Simulation summary

initially adsorbate-free Mo(110) slab with F added at an areal density of 4.8 nm⁻², recoil ejection of MoF2 from the surface, kick along the outward normal to the group MoF2 as a whole with ligands that it shared with its neighbours, which has 10 Mo-Mo and 4 F-Mo bonds to the surface and whose Mo lies 1.37 Å below the highest atom, 0.84 nm² cell at 0 K, one trajectory after a recoil of 10.04 eV | r2SCAN molecular dynamics | magnetic moment within the MoF2's atomic spheres (at 161.02 fs): 3.20 μB | magnetic moment within the MoF2's atomic spheres (at 203.51 fs): 3.36 μB